Calculations on a Co dopant on an In site (CoIn) in InAl₃P₄ (P4̄3m) (ordered compound, μi set to the pure elements) with rev-vdW-DF2 with HSE06 band edges (remark: not checked against measurements) yield a formation energy with Fermi level in mid gap of 1.35 eV and a most stable charge with Fermi level in mid gap of -1 e.
With rev-vdW-DF2 with HSE06 band edges, we obtain for Cu on Hf's site in 1T-HfS2 (P-3m1) (with the pure elements as reservoirs) (remark: a lower state may be missing; not checked against measurements) a formation energy with Fermi level in mid gap of 6.01 eV and a most stable charge with Fermi level in mid gap of -2 e.